Simulation summary

vacuum-separated HfO$_{2}$ (001) slab containing 6 cation planes and constructed from the non-centrosymmetric orthorhombic structure (space group Pca2_1), [001] polar axis, 1×2 in-plane cell, 2 × (OH⁻ added to the positive side, H⁺ to the negative side), 2 × Hf→Nd substitution and 1 × O vacancy in each 52 Å² cell, dopants at mid-thickness; r²SCAN+rVV10 (remark: not checked against measurements; the doped film is only metastable; sensitive to the arrangement of H; the k-mesh can miss a band edge; 4f levels left out); ionisation energy (polarization's positive face) 6.58 eV; ionisation energy (polarization's negative face) 7.00 eV; electron affinity (polarization's positive face) 2.35 eV; electron affinity (polarization's negative face) 2.77 eV; computed band gap (counting any surface states) 4.23 eV
a free-standing (001) film of 6 cation layers cut from tetragonal (P42/nmc) HfO2, indexed on a 3.6 × 3.6 × 5.2 Å cell, with 2 × (O replaced by 2 F) on each face per 25 Å² cell; one-shot HSE06 on r²SCAN+rVV10 orbitals and geometries (remark: this method missed its lab check; it may have no barrier to the lower form; only metastable; the k-mesh can miss a band edge); ionisation energy (from the bulk band edge, mean of both faces) 9.43 eV
vacuum-separated HfO$_{2}$ (001) slab containing 6 cation planes and constructed from the non-centrosymmetric orthorhombic structure (space group Pca2_1), polar axis [001], (1×2) slab, 2 OH⁻/H⁺ adsorbed on the positive/negative faces and 1 Hf-site Ti per 52 Å² cell, dopants in the first cation layer of the negatively polarized face; one-shot HSE06 on r²SCAN+rVV10 orbitals and geometries (remark: not checked against measurements; sensitive to the arrangement of H; the k-mesh can miss a band edge); ionisation energy (polarization's positive face) 7.64 eV; ionisation energy (polarization's negative face) 6.58 eV; electron affinity (polarization's positive face) 2.36 eV; electron affinity (polarization's negative face) 1.30 eV; computed band gap (counting any surface states) 5.28 eV
vacuum-separated Hf$_{0.5}$Zr$_{0.5}$O$_{2}$ (001) slab containing 6 cation planes and constructed from the non-centrosymmetric orthorhombic structure (space group Pca2_1), 1×2 slab, polar along c, layer-by-layer Hf/Zr ordering, each 53 Å² cell carrying 2 added OH⁻ on its positive face and as many H⁺ on its negative face; r²SCAN+rVV10 (remark: the same calculation in HSE06 missed its lab check; sensitive to the arrangement of H; the k-mesh can miss a band edge); ionisation energy (from the bulk band edge, polarization's positive face) 6.79 eV; ionisation energy (from the bulk band edge, polarization's negative face) 5.82 eV